We ran r²SCAN on orthorhombic intermetallic BaAg$_{2}$In$_{5}$ in #71 and found that its G is 24 GPa and its Young modulus is 61 GPa.
When trigonal BaSb$_{2}$O$_{6}$(11$\bar{2}$0) deposited on cubic CdS(100) is calculated with r²SCAN+rVV10, the work of separation (WoS) is 1.17 J/m², the minimum distance across the interface d$_{min}$ is 2.13 angstrom and the interfacial dipole is -1.06 eV.
We ran r²SCAN on Ca3LaAu2 in Pmc21 and found that its mean atomic volume is 30 Å³/atom.
When a GaSe(0001) [P6$_{3}$/mmc]/cubic GaP(111)B heterostructure is calculated with r²SCAN+rVV10 with HSE06 band edges, the VBM of GaSe relative to GaP is -1.11 eV and the CBM of GaSe relative to GaP is -1.53 eV.
We ran r²SCAN+rVV10 on Pm-3m Sr3BiN(110) on Pnma Ba3GeO(010) and found that its work of separation (WoS) is 1.21 J/m², its minimum distance across the interface d$_{min}$ is 2.52 angstrom and its interfacial dipole is 0.00114 eV.
When trigonal V$_{6}$C$_{5}$(0001) deposited on hexagonal Ti$_{2}$AlC(0001) is calculated with r²SCAN+rVV10, the work of separation (WoS) is 6.22 J/m², the minimum distance across the interface d$_{min}$ is 2.13 angstrom and the work function of V$_{6}$C$_{5}$ minus that of Ti$_{2}$AlC is 0.528 eV.
When Fm-3m PtSn2(111) on Fm-3m CeO2(111) is calculated with r²SCAN+rVV10, the minimum distance across the interface d$_{min}$ is 2.16 angstrom and the interfacial dipole is -0.207 eV.
When tetragonal LaCuOSe(102) deposited on hexagonal WS$_{2}$(0001) is calculated with r²SCAN+rVV10, the work of separation (WoS) is 0.440 J/m², the minimum distance across the interface d$_{min}$ is 2.36 angstrom and the interfacial dipole is -0.255 eV.
When hexagonal NbB$_{2}$(10$\bar{1}$1) deposited on cubic TiC(100) is calculated with r²SCAN+rVV10, the work of separation (WoS) is 2.49 J/m², the minimum distance across the interface d$_{min}$ is 1.59 angstrom and the work function of NbB$_{2}$ minus that of TiC is -0.194 eV.
We ran r²SCAN+rVV10 with HSE06 band edges on Fe(110) in contact with KBr(110) and found that its E$_{c}$ − E$_{F}$ at the interface is 1.94 eV.
When a tetragonal MgAs$_{4}$(100)/tetragonal CuInS$_{2}$(110) heterostructure is calculated with r²SCAN+rVV10 with HSE06 band edges, the VBM of MgAs$_{4}$ relative to CuInS$_{2}$ is 0.507 eV and the CBM of MgAs$_{4}$ relative to CuInS$_{2}$ is 0.722 eV.
When a monoclinic Nb$_{2}$O$_{5}$(100)/rhombohedral MgTiO$_{3}$(01$\bar{1}$2) heterostructure is calculated with r²SCAN+rVV10 with HSE06 band edges, the VBM of Nb$_{2}$O$_{5}$ relative to MgTiO$_{3}$ is 0.431 eV and the CBM of Nb$_{2}$O$_{5}$ relative to MgTiO$_{3}$ is -0.728 eV.
We ran r²SCAN+rVV10 on P4/mmm CoPt(001) on Pbcn FeAl3Si2(001) and found that its work of separation (WoS) is 4.24 J/m², its minimum distance across the interface d$_{min}$ is 2.27 angstrom and its work function of CoPt minus that of FeAl$_{3}$Si$_{2}$ is -0.523 eV.
We ran r²SCAN+rVV10 with HSE06 band edges on 1L SnSe$_{2}$ supported on Ta(110) (remark: the sheet didn't stay whole; this method failed a lab check: a barrier's change between two contacts, against spectra) and found that its E$_{c}$ − E$_{F}$ at the interface is 0.625 eV and its E$_{F}$ − E$_{v}$ at the interface is 0.810 eV.
We ran r²SCAN+rVV10 on AgMg(110) on Mo2C(111) (ζ-Fe2N structure) and found that its interfacial cleavage energy is 2.34 J/m², its min(W$_{sep}$, 2γ_metal) is 2.18 J/m², its Young contact angle θ$_{Y}$ is 0 ° and its interface distance d$_{int}$ is 1.83 angstrom.
We ran r²SCAN+rVV10 on orthorhombic BaNb$_{2}$O$_{6}$(010) deposited on tetragonal CuGaS$_{2}$(110) and found that its work of separation (WoS) is 0.793 J/m², its minimum distance across the interface d$_{min}$ is 1.90 angstrom and its interfacial dipole is -1.51 eV.
We ran r²SCAN+rVV10 with HSE06 band edges on Cmcm BaPd(010) on Pnma SrY2O4(001) (remark: this method failed a lab check: a barrier's change between two metals on one substrate) and found that its E$_{c}$ − E$_{F}$ at the interface is 0.953 eV and its E$_{F}$ − E$_{v}$ at the interface is 4.35 eV.
When monoclinic Ir$_{4}$Si$_{5}$(001) deposited on cubic ZnS(110) is calculated with r²SCAN+rVV10 (remark: this method failed a lab check: work of separation), the work of separation (WoS) is 1.30 J/m².
We ran r²SCAN+rVV10 with HSE06 band edges on a β-In$_{2}$S$_{3}$(001)/hexagonal ZnO(11$\bar{2}$0) heterostructure and found that its VBM of In$_{2}$S$_{3}$ relative to ZnO is 0.103 eV and its CBM of In$_{2}$S$_{3}$ relative to ZnO is -0.487 eV.
When Fm-3m Au(111) on Pbcn BiVO4(001) is calculated with r²SCAN+rVV10 (remark: this method failed a lab check: work of separation), the work of separation (WoS) is 0.585 J/m².
We ran r²SCAN+rVV10 on I41/amd Sn(110) on Cmcm V2B3(111) and found that its work of separation (WoS) is 2.08 J/m², its minimum distance across the interface d$_{min}$ is 2.41 angstrom and its work function of Sn minus that of V$_{2}$B$_{3}$ is -0.274 eV.
We ran r²SCAN+rVV10 on Bi(0001) in contact with baddeleyite-structured ZrO$_{2}$($\bar{1}$11) (remark: this method failed a lab check: a work of adhesion's change between two substrates) and found that its interfacial cleavage energy is 0.370 J/m², its min(W$_{sep}$, 2γ_metal) is 0.368 J/m² and its Young contact angle θ$_{Y}$ is 79.5 °.
We ran r²SCAN+rVV10 with HSE06 band edges on a film of rock-salt NdTe(100) on rhombohedral NaTmS$_{2}$(10$\bar{1}$4) (remark: this method failed a lab check: a barrier's change between two metals on one substrate; 4f levels left out) and found that its E$_{c}$ − E$_{F}$ at the interface is 0.420 eV and its E$_{F}$ − E$_{v}$ at the interface is 2.75 eV.
We ran r²SCAN+rVV10 on rhombohedral LiCoO2(10-14) covered by orthorhombic RuP2(101) and found that its work of separation (WoS) is 1.63 J/m², its minimum distance across the interface d$_{min}$ is 1.68 angstrom and its interfacial dipole is 0.754 eV.
When cubic TiN(100) deposited on zinc-blende AlSb(110) is calculated with r²SCAN+rVV10, the minimum distance across the interface d$_{min}$ is 1.98 angstrom and the interfacial dipole is -1.68 eV.
We ran r²SCAN+rVV10 with HSE06 band edges on a rhombohedral NaTmS$_{2}$(0001)/hexagonal YCuO$_{2}$(10$\bar{1}$0) heterostructure (remark: 4f levels left out) and found that its VBM of NaTmS$_{2}$ relative to YCuO$_{2}$ is 1.55 eV and its CBM of NaTmS$_{2}$ relative to YCuO$_{2}$ is 0.788 eV.
When cubic RhSi(100) deposited on trigonal SiO$_{2}$(01$\bar{1}$1) is calculated with r²SCAN+rVV10, the minimum distance across the interface d$_{min}$ is 1.65 angstrom and the interfacial dipole is -0.512 eV.
We ran r²SCAN+rVV10 on R3c BiFeO3(11-20) on Pm-3m SrTiO3(110) and found that its work of separation (WoS) is 2.72 J/m², its minimum distance across the interface d$_{min}$ is 1.91 angstrom and its interfacial dipole is 0.597 eV.
When a SnS/PtTeSe heterobilayer is calculated with r²SCAN+rVV10 with HSE06 band edges, the CBM of SnS relative to PtTeSe is 1.12 eV.
We ran r²SCAN+rVV10 with HSE06 band edges on a cubic BaTe(100)/SiO$_{2}$(001) [P4$_{1}$2$_{1}$2] heterostructure, fit 2 and found that its VBM of BaTe relative to SiO$_{2}$ is 3.34 eV and its CBM of BaTe relative to SiO$_{2}$ is -2.18 eV.
When a tetragonal Ba$_{3}$SiO$_{5}$(112)/tetragonal CuGaS$_{2}$(110) heterostructure is calculated with r²SCAN+rVV10 with HSE06 band edges, the VBM of Ba$_{3}$SiO$_{5}$ relative to CuGaS$_{2}$ is 0.983 eV and the CBM of Ba$_{3}$SiO$_{5}$ relative to CuGaS$_{2}$ is 3.74 eV.
We ran r²SCAN+rVV10 with HSE06 band edges on a trigonal Pr$_{2}$O$_{3}$(0001)/wurtz-stannite AgCd$_{2}$GaS$_{4}$(010) heterostructure (remark: 4f levels left out) and found that its VBM of Pr$_{2}$O$_{3}$ relative to AgCd$_{2}$GaS$_{4}$ is -0.934 eV and its CBM of Pr$_{2}$O$_{3}$ relative to AgCd$_{2}$GaS$_{4}$ is 2.04 eV.